DFT results

Calculations on vacancy-ordered double perovskite K2TiCl6 [Fm-3m] with GW (G0W0 from PBE) yield a computed energy band gap of 4.6 eV.
With GGA-PBE, we obtain for ordered Sn0.5Si0.5Pb2 [P3m1, No. 156] (pressure: 4.5 GPa) a density of electronic states g(E) within roughly 0.4 eV on either side of the Fermi level of 0.265 states/eV per atom.
Calculations on a 2D form of Cd3Cl18Pb2Si (fixed Zn3Pb2SiCl18 cell) with r2SCAN meta-GGA yield an avg. NN distance rNN of 2.455 Å, a vertical distance between the top and bottom atoms of 3.055 Å and a mean bond length between the Cd site and its 6 nearest neighbours of 2.605 Å.
Calculations on InGa2Al5N8 [P-42m] (-1.5% biaxial strain in the (001) plane, other dimensions held) with GGA-PBE yield a computed Eg (direct) of 2.539 eV.
With DFT-LDA, we obtain for intermetallic CoNiAl2 [P21, No. 4] (pressure: 9 GPa) a computed energy band gap of 0.0 eV.
With revPBE, we obtain for ordered PbZr0.5Ti0.5O3 [P4/mmm, No. 123] a computed energy band gap of 1.7 eV.
With GGA-PBE, we obtain for ZnCuO2 [P4/mmm] a c44 of -1.84 GPa.
With WC, we obtain for AlBi3Ga3P [Cm, No. 8] an atomic volume of 29 Å³ per atom.
Calculations on W2Mo2SeTe7 [Pm] with rev-vdW-DF2 yield a computed Eg (direct) of 0.828 eV.
Calculations on HfGeO4 [Cmmm] with GGA-PBE yield a computed Eg (direct) of 1.437 eV.
With GGA-PBE, we obtain for ZrMoN2 (zirconium molybdenum nitride) [P-6m2, No. 187] (uniaxial strain ε = +1% along [1-100]) an a of 3.025 Å, a cell parameter along the c axis of 5.626 Å, a volumetric mass density of 8.061 g/cm^3, an avg. NN distance rNN of 2.199 Å, a smallest first-neighbour distance of nitrogen of 2.161 Å and a first-shell N bond distance (max.) of 2.570 Å.
With GGA-PBE, we obtain for CrNbCN [R3m] an a of 3.089 Å, a cell parameter along the c axis of 14.60 Å, a volumetric mass density of 7.058 g/cm^3 and an avg. NN distance rNN of 2.102 Å.